DFT results

Cu6Ca2Ge5 in I4/mmm, No. 139 by r2SCAN -> ε_2^inter(0.5 eV) 74, ε_2^inter(0.75 eV) 44, ε_2^inter(1 eV) 28, ε_2^inter(1.25 eV) 18, ε_2^inter(1.5 eV) 14, ε_2^inter(2 eV) 5.6
Sc5Gd3O12 in Ia-3d, No. 230 by r²SCAN shifted to the HSE06 gap -> static index of refraction (electronic only) 1.97, clamped-ion dielectric permittivity ε(∞) 3.89, index of refraction at 589 nm 2.01, Abbe's number 42, energy at which direct absorption first reaches 1 per micrometre 5.98 eV, computed energy difference ΔE (absorption onset minus band gap) 0.44 eV
YbBr3 in R-3, No. 148 by HSE06 -> max. abs. magnetic moment per Yb atom (within atomic spheres) 0.97 Bohr magnetons
U3Tl2CsS8 in Cm, No. 8 by r²SCAN+rVV10 -> net spin moment 0.36 μ_B/atom
AlB2-type MnB2 in P6/mmm by r2SCAN -> number of electrons in occupied 3d states per Mn atom 5.6, occupied Mn 3d band centre relative to E_F -3.56 eV, number of electrons in occupied 2p states per B atom 2.7, occupied B 2p band centre relative to E_F -6.22 eV
In3Ir2RhY3 in P-62m, No. 189 by r2SCAN -> ε_2^inter(3 eV) 15, ε_2^inter(5 eV) 8.0
Zn8Au3Pd in P1, No. 1 by r2SCAN -> average volume per atom 16.0 Å³ per atom
FeZnMg30O32 in P4/mmm, No. 123 by r²SCAN+U shifted to the HSE06 gap -> static index of refraction (electronic only) 1.72, clamped-ion dielectric permittivity ε(∞) 2.97, index of refraction at 589 nm 1.74, Δn (long-wavelength limit) 0.002, optical anisotropy Δn (589 nm) 0.002, Abbe's number 58
V2O3 in P1, No. 1 by r²SCAN+U -> avg. Bader charge (V) 1.93 e, avg. Bader charge (O) -1.29 e
cubic spinel Fe2CoO4 by HSE06 -> computed E_g^dir 2.43 eV
Nb2CuS4 in P3m1, No. 156 by r²SCAN+rVV10 -> free-carrier plasma frequency 2.40 eV, root mean square (RMS) electron velocity on the Fermi surface 3.31 ×10⁵ m/s, electrical resistivity times electron MFP 29.5 ×10⁻¹⁶ Ω m², lowest free-carrier plasma energy 0.43 eV, max. plasma freq. 2.93 eV, resistivity–mean free path product along the best axis 19.9 ×10⁻¹⁶ Ω m²
NbI3 in C2/m, No. 12 by r²SCAN+rVV10 -> E_above_hull 39 meV/atom, cohesive energy 3.38 eV per atom, crystal density 5.41 g/cm3, spin-orbit-corrected formation energy per atom -0.577 eV per atom
AlGaAu2Sr in P4/nmm, No. 129 by r2SCAN -> σ_abs/V for a small spherical nanoparticle in water at λ = 400–700 nm 22 μm²/μm³, σ_abs/V for a small spherical nanoparticle in water at λ = 700–1350 nm 5.5 μm²/μm³
BiAuS2 in P1 by r²SCAN+rVV10 -> computed energy gap 1.25 eV
CuIn3P2S2 in P-4m2 by r2SCAN -> ⟨V_Bader⟩(Cu) 14.7 Å3, ⟨V_Bader⟩(In) 20.5 Å3, ⟨V_Bader⟩(P) 29.2 Å3, ⟨V_Bader⟩(S) 26.6 Å3
Sn4Sr3Ba2 in P2_1/c, No. 14, 119Sn Mössbauer effect by r2SCAN -> mean isomer shift δ with respect to CaSnO3 or SnO2 2.00 mm/s